Task: estimate the r²SCAN+rVV10 result for one H2O molecule in amorphous SiOₓ with x = 1.75 (modelled as Si40O70) (at one cell's lowest site, centred 2.71 Å from the nearest atom of the undisturbed glass, closest contact H to O 1.90 Å) (remark: not checked against measurements; the glass is a bond-switching model).
Answer: energy of solution from the gas phase (negative if energetically favourable) -0.64 eV and E_sol(with ZPE) − E_sol(without ZPE) 0.10 eV

Task: estimate the DFT (r2SCAN) result for an Ni atom inserted into amorphous Ni₅₀Zr₅₀ (atom relaxed after insertion at the largest voids, unweighted mean over sites) (remark: not checked against measurements; a learned potential made the glass).
Answer: incorporation energy with respect to bulk Ni -0.40 eV

Task: estimate the HSE06 on r²SCAN geometries result for an interstitial Ir impurity in hydrogenated silicon carbonitride dielectric (amorphous SiCN:H, [H] = 39 at.%) (net charge +2, Fermi energy at midgap, cell average over ground-state sites) (remark: not checked against measurements; the glass is a bond-switching model; the glass settled further in some cells).
Answer: solution energy relative to a free Ir atom -2.15 eV

Task: estimate the r²SCAN on r²SCAN+rVV10 geometries result for one triplet O2 molecule in Si₃₆O₇₅H₆ model of amorphous SiO₂ with a 1:6 OH-to-Si ratio (most stable site in a single supercell, center 3 Å from the nearest unperturbed host atom, shortest guest–host distance d(O–O) = 2.97 Å) (remark: not checked against measurements; the glass is a bond-switching model; the search can miss sites where the gas takes an electron or reacts).
Answer: energy of solution from the gas phase (negative if energetically favourable) -0.09 eV